compound & symmetry & functional & shear modulus [GPa] & Young's modulus [GPa] \\
\hline
Li2ZnTiO4 & Pmn21 & r2SCAN+U & 39 & 103 \\